DFT results

## silver cluster (n = 2) on a bare RuO$_2$(110) substrate, lowest heaped or upright form
PBEsol results
remark: the slab's magnetism may be an artefact
shortest Ag-Ag internuclear distance in the cluster: 2.54 Å
shortest bond length to surface O: 2.10 Å
cluster charge by Bader (QTAIM) partitioning: 0.23 e
Σm_Hirshfeld over the cluster atoms (spin only): 0.1 μ_B
adhesion energy from a single-point free-cluster reference at the supported geometry (positive if bound): 0.82 eV